formula	space group	case	method	remark	result
monoclinic HfO₂	P2₁/c	copper–indium complex (Cuᵢ–In(Hf)), charge +1, spin 1/2, about C1 symmetry, nucleus: Cu with 4 O at 1.90 to 1.93 Å, 1 In at 2.51 Å and 1 Hf at 2.58 Å, part of the defect and with the most spin	hybrid DFT (HSE06)	transition-metal guests' couplings missed their lab check; the orbital term is left out, and may be large	axial hyperfine parameter b of copper-63 (A∥ = a_iso + 2b) -261 MHz
S-covered W(110) at a coverage of 4.7 S atoms/nm², starting from the clean surface	-	0.85 nm² cell	r2SCAN+rVV10	-	⟨q_Bader⟩ before modification, surface W sites taking up 1 added S -0.07 e; Q_Bader (mean, after modification) of surface W bonded to 1 added S 0.20 e; d_bb(W–W), mean over intact back bonds, before modification, surface W bonded to 1 added S 2.717 Å; post-modification average W–W back-bond distance (unbroken bonds) at surface W sites with 1 added S 2.723 Å
amorphous ternary oxide containing indium and gallium in a mole ratio of 1 to 1	-	Ga atom (bonded to 6 O; 3.42 Å from the defect) at an O vacancy (charge +2; the missing O was bonded to 4 In; nearest metals In at 2.1 Å, In at 2.2 Å, In at 2.2 Å, In at 2.2 Å and Ga at 3.4 Å)	DFT (r2SCAN)	not checked against measurements; a learned potential made the glass; without the cell's charged background, about 0.2 eV higher per unit of positive charge; with the core hole its sign may differ	Ga 1s binding energy shift in the initial-state approximation, relative to the Ga mean in the pristine film 0.17 eV; change in the atom's initial-state Ga 1s binding energy on introducing the defect 0.22 eV
gas-phase addition MoO2(acac)2 + BCl3 → MoO(BCl2O)(acac)2Cl	-	acac: acetylacetonate	ωB97M-V//ωB97X-D3(BJ)	not checked against measurements	reaction enthalpy ΔH_r (298 K) -26.6 kJ/mol; reaction Gibbs energy Δ_rG at 100 °C and 1 bar 43.6 kJ/mol; reaction Gibbs energy Δ_rG at 200 °C and 1 bar 63.3 kJ/mol; reaction Gibbs energy Δ_rG at 300 °C and 1 bar 83.0 kJ/mol; reaction Gibbs energy Δ_rG at 400 °C and 1 bar 102.7 kJ/mol
Cl-covered Pd(100) at a coverage of 9.9 Cl atoms/nm², starting from the clean surface	-	removal of one surface atom as PdCl2(g), 1.21 nm² cell	rev-vdW-DF2//r2SCAN+rVV10	not checked against measurements; an upper bound; its electronic state is in doubt; r2SCAN+rVV10's magnetism here may be an artefact	energy cost of removal at the easiest site found, with any ligands abstracted from the surface 2.40 eV
hydroxylated (001) face of monoclinic-phase ZrO₂ bearing 7.5 bridging OH groups per square nanometer	-	Hf atom (in Cl2HHfO; bonded to O and 2 Cl, and to 3 O of the surface) of the adsorbed product of the step O-HfCl3* + H2O → O-HfCl2(OH)* + HCl (earlier: HfCl4 binds at O-H and loses Cl as HCl), coverage 0.93 per nm²	r2SCAN on r2SCAN+rVV10 geometries	the product may have lower forms	atoms-in-molecules (AIM) charge on Hf in the ground state 2.58 e; net Bader charge of the core-ionized hafnium atom, core-hole charge included 2.68 e; change in adsorbate Bader electron population from the ground state to the core-hole state (overestimates electron transfer) 0.42
a shorted capacitor of wurtzite Al0.67Sc0.33N (0001) between Ti-ended TiN(111) electrodes	-	8 cation planes thick, ordered alloy with zigzag chains of the rarer cation, rock-salt TiN strained to fit the film, abrupt single-domain model, with Sc in place of all the outermost cations at its top interface, polarized away from the top interface, planes counted from the interface that the polarization points away from	r2SCAN+rVV10	not checked against measurements; the electrode is strained by up to 5.6%	N(E_F) in cation plane 1 0.25 per eV per cation; N(E_F) in cation plane 2 0.067 per eV per cation; N(E_F) in cation plane 3 0.010 per eV per cation; N(E_F) in cation plane 4 0.0019 per eV per cation; N(E_F) in cation plane 5 0.00039 per eV per cation; N(E_F) in cation plane 6 0.0010 per eV per cation
H-terminated Si(110) (one H per surface Si atom)	-	ordered monolayer of the alkene C8H8 (Si-H* + R-CH=CH2 → Si-CH2CH2R*, R = phenyl), 4.79 molecules per nm², 2 per cell	r2SCAN+rVV10 on rev-vdW-DF2 geometries	this kind of calculation missed its lab check; such changes were mostly too negative	work function change upon coating (vacuum level shift, no band bending) -0.57 eV
single La interstitial in amorphous SiOₓ, x = 1.75	-	charge +2, Fermi level at mid-gap, mean over cells' lowest sites	DD-PBE0 on r2SCAN geometries	not checked against measurements; the glass is a bond-switching model	E_sol (ref. free La atom) -3.33 eV
alpha-Al2O3	R-3c	C on O's site next to C on O's site, charge 0, spin 1, about C1 symmetry, nucleus: Al with 5 O at 1.86 to 2.02 Å and 1 C at 2.05 Å, 2.95 Å from the atom with the most spin	r2SCAN on HSE06 geometries	the isotropic part lacks core polarization	isotropic component of the aluminum-27 hyperfine interaction 93.8 MHz; b(²⁷Al) = (A_∥ − A_iso)/2 6.33 MHz
Pt at the coincidence interface of Mo(110) with bcc Ta(110)	-	one solute atom per 0.63 nm², matched at 9:8 surface cells, rotated by 19.5°, Ta strained by 1.1% and 1.1%	DFT (PBEsol)	not checked against measurements; an idealized interface, with no sites tried inside the Ta; an atom of the conductor has entered the other material	segregation energy at the most stable site, relative to a substitutional site in bulk Mo (negative = favorable segregation) -1.32 eV
(100)-oriented Si₀.₅Ge₀.₅ with a 2×1 surface whose dimer atoms each carry one H	-	etch step (*Ge)2(*GeH)SiH + H2O2(g) → (*Ge)(*GeH)SiH(OH) + *Ge(OH) (H2O2 breaking the Si-Ge back bond), at the Si that starts bonded to H at 1.49, Ge at 2.38, Ge at 2.39 and Ge at 2.45 Å, whose 2.39 Å bond breaks, 1.22 nm² cell	RPBE//r2SCAN+rVV10	not checked against measurements; one random arrangement of the alloy	energy of adsorption before reaction (negative = favourable) 0.11 eV; energy change on forming the product from the separated reactants -2.81 eV
HfN	Fm3̄m	Ga in solid solution, rich limits set by the pure elements or spontaneous vacancies, ignoring other compounds	optB86b-vdW on r2SCAN geometries	the same calculation in r2SCAN missed its lab check	activation energy for Hf-vacancy-mediated diffusion at equilibrium under Hf-rich conditions, referenced to the most stable site 5.56 eV; Q (V_N mechanism, equilibrium, Hf-rich, from the most stable site) 3.23 eV; Q (V_Hf mechanism, equilibrium, N-rich, from the most stable site) 3.28 eV; activation energy for N-vacancy-mediated diffusion at equilibrium under N-rich conditions, referenced to the most stable site 7.59 eV
bare Al(111)	-	ordered monolayer of the thiol C2H6S (R-SH → RS* + ½ H2, R = ethyl), 3.63 molecules per nm², 1 per cell	BEEF-vdW on rev-vdW-DF2 geometries	not checked against measurements	φ (uncoated substrate) 4.29 eV
bare Ir(111) surface	-	band of the symmetric C-H stretch of CH3 bonded to Ir (one mode per cell) at the reacting site before the step Me* + H* → CH4 (earlier: CH4 dissociates at a bond to H), 1.0 nm² cell	r2SCAN+rVV10	not checked against measurements	IR intensity per cell with the field normal to the surface 4.4 km/mol
Hf(NMe2)4 adsorbed on bare Ge(111), with adatoms and rest atoms (2×2)	-	coverage 0.60 per nm², intact	ωB97M-V//r2SCAN+rVV10	the same calculation in r2SCAN+rVV10 missed its lab check	adsorption energy (negative if bound) -1.58 eV
amorphous In-Zn oxide (In:Zn = 5:1)	-	In atom (bonded to 5 O; 3.97 Å from the defect) at an O vacancy (charge +2; the missing O was bonded to 4 In; nearest metals In at 2.3 Å, In at 2.7 Å, In at 2.7 Å, In at 2.9 Å and In at 3.5 Å)	DFT (r2SCAN)	not checked against measurements; a learned potential made the glass; includes a lasting rearrangement of the glass; without the cell's charged background, about 0.2 eV higher per unit of positive charge; with the core hole its sign may differ	In 1s binding energy shift in the initial-state approximation, relative to the In mean in the pristine film -0.04 eV; change in the atom's initial-state In 1s binding energy on introducing the defect -0.33 eV
Co(CH3N(CH2)CH2CH2N(CH3)CH3) adsorbed on Al/Co-terminated CoAl(110) precovered with 5.5 AlCl per nm²	-	0.91 nm² cell	rev-vdW-DF2	this method missed its lab check on clean surfaces; an adsorbed state may be short-lived	energy of formation from Co(s), CH₄(g), NH₃(g) and H₂(g) 5.84 eV; ΔE_ads relative to the clean surface (positive = weaker adsorption) 0.62 eV
bare (010) surface of NiSi (space group Pnma, b < a and b < c)	-	C atom (bonded to 3 H and N) of intact adsorbed MeNH2, coverage 0.89 per nm²	RPBE ΔSCF on r2SCAN+rVV10 geometries	not checked against measurements; the thin slab distorts; the surface is metastable, as it has a lower form	core-level C 1s binding-energy shift (relative to C bonded to 3 H and N in gaseous MeNH2, after adding the adsorbate-free surface's work function) -0.33 eV
reaction CoCp(CO)2(g) + 9/2 chd(g) → Co(s) + 9/2 C6H6(g) + 5/2 C2H4(g) + 2 CO(g) + 2 H2(g)	-	chd: 1,3-cyclohexadiene	rev-vdW-DF2	this method missed its lab check, putting depositions too far uphill	electronic energy change of the reaction, ΔE 0.79 eV; free energy change of the reaction at 200 °C, 1 bar of each gas -3.38 eV; free energy change of the reaction at 300 °C, 1 bar of each gas -4.11 eV; free energy change of the reaction at 400 °C, 1 bar of each gas -4.85 eV
AlAs (space group F-43m) doped with 3.4×10²⁰ cm⁻³ Mg occupying 1.56% of the Al sublattice	-	periodic array of neutral dopants, at the undoped r2SCAN lattice, no spin-orbit coupling	DFT (r2SCAN)	the same calculation in HSE06 missed its lab check	calculated E_g(doped) − E_g(undoped), taken between host-like band edges -0.031 eV
the aqueous cleavage of the B-O bond of B(OH)2-OSi(OH)3 (a cluster model of borosilicate glass) by F⁻	-	1 further explicit water, etchant at 1 mol/L, associative path	r2SCAN-D4/SMD//B3LYP-D4	this method missed its lab check; with so few waters the barrier may be far off	overall free-energy barrier ΔG‡ (25 °C, largest climb from the reactants or any earlier minimum) 75.5 kJ/mol; log10 of the reaction rate per bond in 1/s from the Eyring equation at 25 °C with 1 M etchant -0.4
amorphous ternary oxide containing indium and gallium in a mole ratio of 1 to 5	-	Ga atom (bonded to 5 O at 1.82 to 2.13 Å), defect-free, quenched sample 5	DFT (r2SCAN)	such values missed their lab check; a learned potential made the glass	⁷¹Ga quadrupolar coupling constant C_Q -20.2 MHz; EFG tensor asymmetry 0.16
cubic diamond (C)	-	magnesium–germanium complex (Mg(C)–Ge(C)), charge -1, spin 1/2, about Cs symmetry, nucleus: Mg with 9 C at 1.81 to 2.22 Å and 1 Ge at 2.25 Å, part of the defect, 1.81 Å from the atom with the most spin	DD-PBE0 on HSE06 geometries	the isotropic part lacks core polarization	A_iso(²⁵Mg) 4.49 MHz; anisotropic ²⁵Mg hyperfine coupling constant b (A∥ = a + 2b) -1.82 MHz